First-principles data

Task: estimate the HSE12s result for a (11-20) film of KNaGe2As2 (about 8 Å thick, with In for the outermost Na).
Answer: computed energy band gap 0.92 eV

Q: What does HSE06 give for NbCrMo in Imma?
A: The computed energy band gap is 0.00 eV.

Task: estimate the HSE06 result for TiNb2WCo2 in I4mm.
Answer: computed energy band gap 0.00 eV

Task: estimate the HISS+SOC result for the (010) surface of In2Ga3P2Sb3 in Cm (4.2 Å film).
Answer: computed energy band gap 2.14 eV

Q: What does PBEsol give for the (100) surface of LaYSbO2 in I4mm (3.9 Å film)?
A: The computed energy band gap is 0.00 eV.

Task: estimate the r2SCAN result for CaRu2C2 (100) in I4/mmm (5.7 Å thin film).
Answer: computed energy band gap 0.00 eV

Q: What does r2SCAN+SOC give for TaWMo2C4 (11-20) in P3m1 (5.8 Å thin film)?
A: The computed energy band gap is 0.00 eV.

Q: What does evGW0@r2SCAN give for a two-dimensional structure of sodium hexachlorozirconate in R-3 (1-layer)?
A: The computed energy band gap is 8.30 eV.

Task: estimate the HSE06 result for TiTa6Nb2 (10-10) in P-3m1 (8.0 Å thin film).
Answer: computed energy band gap 0.00 eV

Task: estimate the HSE06 result for Ta2Mo5 (10-11) in R-3m (11.4 Å thin film).
Answer: computed energy band gap 0.00 eV

Task: estimate the WC result for the (10-10) surface of Y6RuSb2 in P-62m (7.0 Å film).
Answer: computed energy band gap 0.00 eV

Task: estimate the optB88-vdW result for Cu2HgSiTe4 in Pmn21 (remark: doubtful: the gap is so narrow that the bands may be crossed or inverted).
Answer: computed energy band gap 0.10 eV

Task: estimate the r2SCAN+D3(BJ) result for Sc3PdAl3Si2 (10-10) in P-62m (5.7 Å thin film).
Answer: computed energy band gap 0.00 eV

Task: estimate the HISS result for CsInBr3 (110) in Fm-3m (16.1 Å thin film).
Answer: computed energy band gap 2.08 eV

Task: estimate the HISS result for the (001) surface of Ca3VN3 in Cmcm (5.0 Å film).
Answer: computed energy band gap 1.78 eV

Task: estimate the DSH result for Rb2MgI4 in I4/mmm.
Answer: computed energy band gap 4.76 eV

Q: What does HSE06 give for the (110) surface of TiMo2Al in F-43m (4.4 Å film)?
A: The computed energy band gap is 0.00 eV.

Q: What does WC give for Cd4Te3Se in Cm?
A: The computed energy band gap is 0.33 eV.

Q: What does vdW-DF-cx give for Ba2GaSe (001) in Cmcm (4.5 Å thin film)?
A: The computed energy band gap is 0.27 eV.

Task: estimate the r2SCAN result for L10 PdCd (110) (4.2 Å thin film).
Answer: computed energy band gap 0.00 eV

Q: What does HISS give for FrInO2 (110) in I-42d (6.7 Å thin film)?
A: The computed energy band gap is 3.37 eV.

Q: What does HSE06 give for Y2Cu2O5 (010) in C2/m (5.8 Å thin film)?
A: The computed energy band gap is 0.54 eV.

Q: What does N12 give for YTaN2 (10-10) in R-3m (4.6 Å thin film)?
A: The computed energy band gap is 0.00 eV.

Task: estimate the HSE03 result for the (11-20) surface of NiSiP2 in P3m1 (8.6 Å film).
Answer: computed energy band gap 0.00 eV